Simulation summary

Task: estimate the r²SCAN+SOC result for KCuHgS2 [P2/c].
Answer: spin splitting of the valence band 0.00 meV, linear-in-k valence-band spin-splitting parameter 0.00 eV Å, conduction band spin-splitting energy 0.00 meV and conduction band spin splitting parameter αc 0.00 eV Å

Q: What does r²SCAN+SOC give for Cl6 Pd1 Se2 [C2/c, monoclinic]?
A: The spin splitting of the valence band is 0.00 meV, the linear-in-k valence-band spin-splitting parameter is 0.00 eV Å, the conduction band spin-splitting energy is 0.00 meV and the conduction band spin splitting parameter αc is 0.00 eV Å.

Q: What does r²SCAN+SOC give for Cd1 P2 Rb2 S6 [P2_1/c, monoclinic]?
A: The spin splitting of the valence band is 0.00 meV, the linear-in-k valence-band spin-splitting parameter is 0.00 eV Å, the conduction band spin-splitting energy is 0.00 meV and the conduction band spin splitting parameter αc is 0.00 eV Å.

Q: What does r²SCAN+SOC give for Ag1 F6 Fr1 Ge1 [P312, trigonal]?
A: The spin splitting of the valence band is 5 meV and the conduction band spin-splitting energy is 0.00 meV.

Q: What does r²SCAN+SOC give for As1 Ca1 Cl6 K1 [P312, trigonal]?
A: The spin splitting of the valence band is 8 meV and the conduction band spin-splitting energy is 180 meV.

Task: estimate the r²SCAN+SOC result for CaZrWO6 [P-31c].
Answer: spin splitting of the valence band 0.00 meV, linear-in-k valence-band spin-splitting parameter 0.00 eV Å, conduction band spin-splitting energy 0.00 meV and conduction band spin splitting parameter αc 0.00 eV Å

Q: What does r²SCAN+SOC give for C22H22Cl2S2 [P-1]?
A: The spin splitting of the valence band is 0.00 meV, the linear-in-k valence-band spin-splitting parameter is 0.00 eV Å, the conduction band spin-splitting energy is 0.00 meV and the conduction band spin splitting parameter αc is 0.00 eV Å.

Q: What does r²SCAN+SOC give for K2 O4 Rb1 V1 [I-42m, tetragonal]?
A: The spin splitting of the valence band is 0.00 meV and the conduction band spin-splitting energy is 0.00 meV.

Q: What does r²SCAN+SOC give for Cr1 Li1 O4 Rb1 [P6_3, hexagonal]?
A: The spin splitting of the valence band is 11 meV and the conduction band spin-splitting energy is 0.00 meV.

Task: estimate the r²SCAN+SOC result for Li1 Nb1 O6 Sr3 [R-3c, rhombohedral].
Answer: spin splitting of the valence band 0.00 meV, linear-in-k valence-band spin-splitting parameter 0.00 eV Å, conduction band spin-splitting energy 0.00 meV and conduction band spin splitting parameter αc 0.00 eV Å

Q: What does r²SCAN+SOC give for Na1 P1 Sn1 [P3m1, trigonal]?
A: The spin splitting of the valence band is 17 meV and the conduction band spin-splitting energy is 45 meV.

Q: What does r²SCAN+SOC give for O3 Sr1 Zr1 [R-3, rhombohedral]?
A: The spin splitting of the valence band is 0.00 meV, the linear-in-k valence-band spin-splitting parameter is 0.00 eV Å, the conduction band spin-splitting energy is 0.00 meV and the conduction band spin splitting parameter αc is 0.00 eV Å.

Q: What does r²SCAN+SOC give for Br9 Ca1 Pb2 Rb3 [P-3m1, trigonal]?
A: The spin splitting of the valence band is 0.00 meV, the linear-in-k valence-band spin-splitting parameter is 0.00 eV Å, the conduction band spin-splitting energy is 0.00 meV and the conduction band spin splitting parameter αc is 0.00 eV Å.

Q: What does r²SCAN+SOC give for Cl6 Ge1 K2 Sn1 [R3, rhombohedral]?
A: The spin splitting of the valence band is 0.00 meV, the linear-in-k valence-band spin-splitting parameter is 0.15 eV Å, the split-off gap in the conduction band is 0.29 eV, the conduction band spin-splitting energy is 8 meV and the conduction band spin splitting parameter αc is 0.19 eV Å.

Task: estimate the r²SCAN+SOC result for O4 P1 Sn1 [C2/m, monoclinic].
Answer: spin splitting of the valence band 0.00 meV, linear-in-k valence-band spin-splitting parameter 0.00 eV Å, conduction band spin-splitting energy 0.00 meV and conduction band spin splitting parameter αc 0.00 eV Å

Task: estimate the r²SCAN+SOC result for F8 Na1 Rb3 Zn2 [P-3m1, trigonal].
Answer: spin splitting of the valence band 0.00 meV, linear-in-k valence-band spin-splitting parameter 0.00 eV Å, conduction band spin-splitting energy 0.00 meV and conduction band spin splitting parameter αc 0.00 eV Å

Q: What does r²SCAN+SOC give for Ge1 K4 P4 S12 [C2/c, monoclinic]?
A: The spin splitting of the valence band is 0.00 meV, the linear-in-k valence-band spin-splitting parameter is 0.00 eV Å, the conduction band spin-splitting energy is 0.00 meV and the conduction band spin splitting parameter αc is 0.00 eV Å.

Q: What does r²SCAN+SOC give for Ba4 O1 Rb1 Sb3 [I4/mcm, tetragonal]?
A: The spin splitting of the valence band is 0.00 meV, the linear-in-k valence-band spin-splitting parameter is 0.00 eV Å, the conduction band spin-splitting energy is 0.00 meV and the conduction band spin splitting parameter αc is 0.00 eV Å.

Q: What does r²SCAN+SOC give for Ag1 Ba2 Na1 O4 [P4/mmm, tetragonal]?
A: The spin splitting of the valence band is 0.00 meV, the linear-in-k valence-band spin-splitting parameter is 0.00 eV Å, the conduction band spin-splitting energy is 0.00 meV and the conduction band spin splitting parameter αc is 0.00 eV Å.

Q: What does r²SCAN+SOC give for Ba2ZnF6 [I4/mmm]?
A: The spin splitting of the valence band is 0.00 meV, the linear-in-k valence-band spin-splitting parameter is 0.00 eV Å, the conduction band spin-splitting energy is 0.00 meV and the conduction band spin splitting parameter αc is 0.00 eV Å.

Task: estimate the r²SCAN+SOC result for As1 At1 Ca2 [R-3m, rhombohedral].
Answer: spin splitting of the valence band 0.00 meV, linear-in-k valence-band spin-splitting parameter 0.00 eV Å, conduction band spin-splitting energy 0.00 meV and conduction band spin splitting parameter αc 0.00 eV Å

Q: What does r²SCAN+SOC give for Ge1 O6 Se2 [P2_1/c, monoclinic]?
A: The spin splitting of the valence band is 0.00 meV, the linear-in-k valence-band spin-splitting parameter is 0.00 eV Å, the conduction band spin-splitting energy is 0.00 meV and the conduction band spin splitting parameter αc is 0.00 eV Å.

Q: What does r²SCAN+SOC give for Ag1 Cl4 Na3 [I4/mmm, tetragonal]?
A: The spin splitting of the valence band is 0.00 meV, the linear-in-k valence-band spin-splitting parameter is 0.00 eV Å, the conduction band spin-splitting energy is 0.00 meV and the conduction band spin splitting parameter αc is 0.00 eV Å.

Task: estimate the r²SCAN+SOC result for Na4 O5 U1 [I4/m, tetragonal].
Answer: spin splitting of the valence band 0.00 meV, linear-in-k valence-band spin-splitting parameter 0.00 eV Å, conduction band spin-splitting energy 0.00 meV and conduction band spin splitting parameter αc 0.00 eV Å